First-principles data

CrRh4 (space group I4/m), +1% axial strain in the [100] direction by SevenNet-0 (machine-learned potential) => lowest optical phonon frequency at Γ (imaginary shown as negative) 106.2 cm-1
ZnGaSbTe (space group R3m) by DFT (PBEsol) => lowest optical phonon frequency at Γ (imaginary shown as negative) 40.92 cm-1, Tr(κ_L)/3 at 300 K 15.33 W/mK, lattice thermal conductivity perpendicular to the c axis at 300 K 15.46 W/mK, κ_L,c(300 K) 15.08 W/mK, direction-averaged lattice contribution to the thermal conductivity at 300 K with every element isotopically pure 15.78 W/mK
CuCNS (space group P6_3mc) by DFT (r2SCAN) => lowest optical phonon frequency at Γ (imaginary shown as negative) 26.52 cm-1, average ε_∞ 4.587, long-wavelength refractive index n_∞ averaged over polarisation directions 2.142, optical anisotropy Δn (n_e − n_o) 0.562
MgYScHfO6 (space group R3), biaxial ε_∥ = -3.6%, (0001) plane by DFT (PBEsol) => lowest optical phonon frequency at Γ (imaginary shown as negative) 147.0 cm-1, average ε_∞ 4.343, long-wavelength refractive index n_∞ averaged over polarisation directions 2.084, optical anisotropy Δn (n_e − n_o) -0.012
L12 TaCo3 (space group Pm-3m), -0.75% biaxial strain in the (001) plane by PET-MAD-S 1.6 (machine-learned potential) => lowest optical phonon frequency at Γ (imaginary shown as negative) 175.5 cm-1
SrZn5 (space group P6/mmm) by DFT-LDA => lowest optical phonon frequency at Γ (imaginary shown as negative) 48.93 cm-1
CaTiIrIn (space group F-43m) by PET-OMat-S (machine-learned potential) => lowest optical phonon frequency at Γ (imaginary shown as negative) 117.7 cm-1
Ag2CdSiSSe3 (space group Cm), +1% biaxial strain in the (001) plane by HSE12 => lowest optical phonon frequency at Γ (imaginary shown as negative) 37.46 cm-1
Zr4ZnSnC2 (space group P-6m2) by DFT (PBEsol) => lowest optical phonon frequency at Γ (imaginary shown as negative) 55.70 cm-1, phonon resistivity ρ_ph perpendicular to c at T = 300 K 38.84 μΩ cm, mean free path l_e of conduction electrons at 300 K 4.795 nm
ZrNbV2N4 (space group Pmm2) by DFT (PBEsol) => lowest optical phonon frequency at Γ (imaginary shown as negative) 185.3 cm-1, λ_e-ph 0.369, mean free path l_e of conduction electrons at 300 K 4.310 nm
PbS2 (space group Fd-3m) by DFT (r2SCAN) => lowest optical phonon frequency at Γ (imaginary shown as negative) 32.80 cm-1
rock-salt InAs, +2% (001) biaxial strain, out-of-plane dimension fixed by DFT (r2SCAN) => lowest optical phonon frequency at Γ (imaginary shown as negative) 83.79 cm-1